Calculated properties

CdZn2S2Se(100) surface [Imm2], t_film = 4.0 Å / revPBE (remark: doubtful: it includes the strain energy of another functional's geometry) / surface energy 0.27 J/m2
TiNbC2 [R-3m] / GGA-PBE / density of states within about 0.2 eV of the Fermi level 0.311 states/eV per atom / mean Fermi velocity 6.191 10⁵ m/s
Sc2In3AlN6, (010) film, about 10 Å thick (on the ordered crystal's own axes) / HSE03 / ionization energy 4.32 eV
In2Ga2SbP3 [R3m] / PET-MAD-S 1.6 (machine-learned potential) / volume 24.9 Å³/atom